Crystal; Case; Method; Remark; ¹¹⁵In NMR quadrupolar coupling parameter C_Q [MHz]
a-InGaZnO4 obtained at a quenching rate of 3 K ps⁻¹; "In atom (bonded to 5 O; 3.86 Å from the defect) at an O vacancy holding two H (charge 0; as two H on metals; the missing O was bonded to 3 Ga; nearest metals Ga at 1.6 Å, Ga at 2.1 Å, Ga at 2.8 Å, Ga at 2.9 Å and Zn at 3.3 Å)"; LAK on r2SCAN geometries; "such values missed their lab check, which had only other elements; a learned potential made the glass; includes a lasting rearrangement of the glass"; -277